First-principles data

| formula | symmetry | system | functional | result |
|---|---|---|---|---|
| GeS | P3m1 | -1% biaxial strain in the (0001) plane | r2SCAN+rVV10 | elastic strain energy 1.614 meV per atom; average in-plane stress (tensile positive) -1.061 GPa |
| Ag₃Pt | Pm3̄m | uniaxially strained by +3% along [111] | HSE06 | DOS near E_F (about ±0.2 eV) 0.243 states/eV per atom; elastic strain energy 6.299 meV per atom; σ_uniaxial (tensile > 0) 4.235 GPa |
| Al₂AsO₈Ta | Cmmm | - | HSE06 | lowest optical phonon frequency at Γ (imaginary shown as negative) -40.84 cm⁻¹ |
| Cl₆CuNa₂Rh | R3 | - | r2SCAN+D3(BJ) | m_e* 1.74 m_e |